With r2SCAN+rVV10, we obtain for one H2 molecule in amorphous SiO2 (at one cell's lowest site, centred 3.04 Å from the nearest atom of the undisturbed glass, closest contact H to O 2.75 Å, at rest) (remark: a learned potential made the glass) a net AIM charge on the molecule of 0.00 e, an intramolecular bond distance of 0.747 Å, a maximum host-atom displacement of 0.03 Å and a glass deformation energy E_def of 0.00 eV.

With r2SCAN+rVV10, we obtain for one HCl molecule in PSG with a 1:8 P:Si atomic ratio (modeled as Si32P4O74) (transition state at a single cell's bottleneck: centre to nearest atom of the empty glass 2.17 Å, ring composition 8 Si and 8 O, shortest guest–glass separation H···O 2.29 Å) (remark: the glass is a bond-switching model; for the intact gas, which may also react with the glass) a net AIM charge on the molecule of 0.03 e, an intramolecular bond distance of 1.295 Å, a maximum host-atom displacement of 0.69 Å and a glass deformation energy E_def of 0.75 eV.

Calculations on one triplet O2 molecule in low-k organosilicate glass (SiCOH) with a 2:3 CH3:Si ratio (Si27C18O45H54 supercell) (lowest-energy interstitial site of one cell, centre 2.67 Å from the nearest pristine host atom, shortest contact with the host O···H 2.61 Å, static configuration) with r2SCAN+rVV10 (remark: the glass is a bond-switching model; the search can miss sites where the gas takes an electron or reacts) yield a net AIM charge on the molecule of -0.03 e, a proportion of the isolated molecule's spin that remains localised on it of 0.99, an intramolecular bond distance of 1.225 Å, a maximum host-atom displacement of 0.10 Å and a glass deformation energy E_def of 0.01 eV.

Calculations on one H2 molecule in organosilicate glass (SiCOH) with CH2 as a quarter of its bridges (modelled as Si32C16O48H32) (at one cell's bottleneck, in a ring of 9 Si, 1 C and 8 O atoms, centred 2.17 Å from the nearest atom of the undisturbed glass, closest contact H to H 2.06 Å, at the transition state) with r2SCAN+rVV10 (remark: the glass is a bond-switching model) yield a net AIM charge on the molecule of 0.00 e, an intramolecular bond distance of 0.738 Å, a maximum host-atom displacement of 0.30 Å and a glass deformation energy E_def of 0.08 eV.